First-principles data

Crystal; Space group; System; Functional; Result
Sn2OF2; C2/m; +1.6% biaxial strain in the (100) plane; rev-vdW-DF2; "maximum first-shell bond length around oxygen 2.129 Å; lattice strain Δd/d0 of the (100) planes -1.313 %"
Hf₃N₂O₃; Cmcm, No. 63; uniaxially strained by -0.75% along [100]; PBEsol; "maximum first-shell bond length around oxygen 2.304 Å; average lateral strain 0.258 %"
InScO₃; C2/m, No. 12; at 10 GPa; PBEsol; "maximum first-shell bond length around oxygen 2.375 Å; relative volume change -5.827 %"
sinoite (disilicon dinitride oxide); -; uniaxially strained by +2% along [001]; PBEsol; "maximum first-shell bond length around oxygen 1.632 Å; average lateral strain -0.229 %"
Pb3Zr2TiO9; Amm2; -; PBE; maximum first-shell bond length around oxygen 2.182 Å
WMoO₆; Pm, No. 6; biaxially strained by -1.5% in the (001) plane; rVV10; "maximum first-shell bond length around oxygen 1.950 Å; lattice strain Δd/d0 of the (001) planes 2.458 %"
BiSbO2Te2; Cmmm; at 4.5 GPa; PBE; "maximum first-shell bond length around oxygen 2.269 Å; relative volume change -6.003 %"
BaSrRu₂O₆; Amm2, No. 38; uniaxially strained by +1% along [100]; PBE; "maximum first-shell bond length around oxygen 2.069 Å; average lateral strain -0.320 %"
Ge₃HfO₈; Immm, No. 71; uniaxially strained by -1.5% along [010]; PBEsol; "maximum first-shell bond length around oxygen 2.038 Å; average lateral strain 0.295 %"
Hf₂ZrTiO₈; Pm, No. 6; biaxially strained by -2.4% in the (001) plane; PBEsol; "maximum first-shell bond length around oxygen 2.420 Å; lattice strain Δd/d0 of the (001) planes 2.112 %"
monoclinic HfO2; P21/c; -0.5% biaxial strain in the (010) plane; PBEsol; "maximum first-shell bond length around oxygen 2.219 Å; lattice strain Δd/d0 of the (010) planes 0.389 %"
TiWO₅; Pmn2₁, No. 31; uniaxially strained by +2% along [010]; PBE; "maximum first-shell bond length around oxygen 2.007 Å; average lateral strain -0.329 %"